| formula | symmetry | system | theory | result |
|---|---|---|---|---|
| CdAs | Pbca | (001) surface, 8.2 Å film | HSE06@PBE | theoretical bandgap 1.18 eV |
| monoclinic PdAuSn₈ | #5 | - | DFT-PBEsol | density of states within about 0.4 eV of the Fermi energy 0.401 states/eV per atom |